RPBE gives H diffusion in bulk fcc Rh (remark: the same calculation in r2SCAN missed its lab check) an activation energy including any defect formation of 0.37 eV. LC-ωPBE-D3(BJ)/SMD//B3LYP-D4 with no outer waters predicts that the aqueous conversion of [Ni(C6H5O3)(H2O)4]⁺ (octahedral, triplet, ligand bound by 1 carbonyl O and 1 phenolic O) to [Ni(C6H5O3)(H2O)3]⁺ (square pyramidal, triplet, ligand bound by 1 carbonyl O and 1 phenolic O) (balanced by liquid water; ligand, in any protonation state: maltolate) (remark: not checked against measurements) has a standard Gibbs energy change at 25 °C of 14.6 kJ/mol. r²SCAN+rVV10 gives one In atom on a free-standing 1H-WSe2 sheet with an O impurity on one Se site of the upper surface (adsorbed from below) a Bader charge of In of 0.66 e and a shortest In-Se distance of 2.96 Å. HISS gives a Ga dangling bond (two As and one O neighbours) near the interface of Al2O3 on Ga-terminated GaAs(001) (0.8 Å into the GaAs from interface 1, the upper cation-terminated (001) face of GaAs against Al2O3, total charge -1, reaction: Ga-H + H in a bond of the channel → bare Ga + H2) (remark: one path at one site in one model; the H2 is bound to the site; an end point may not be fully relaxed; the path dips below its start; not checked against measurements) an energy of the initial state relative to the neutral dangling bond alone, H2 in the gas and an electron at the conduction edge of GaAs of -0.80 eV.